With LAK on r2SCAN geometries, we obtain for In2O3 (Ia-3) with Nb on 3.12% of the In sites (9.5×10²⁰ cm⁻³) (periodic array of neutral dopants, site beside 6 O, at the undoped r2SCAN lattice, site symmetry 2, no spin-orbit coupling) (remark: not checked against measurements; another form is close in energy, and other methods may prefer it) a mean energy of the second-lowest Nb d level in the conduction band (above the valence band edge) of 4.53 eV, a bottom of the second-lowest Nb d level in the conduction band (above the valence band edge) of 4.43 eV, a top of the second-lowest Nb d level in the conduction band (above the valence band edge) of 4.64 eV, a filling of the second-lowest Nb d level in the conduction band of 0.0 % and a share on Nb of the second-lowest Nb d level in the conduction band of 52 %.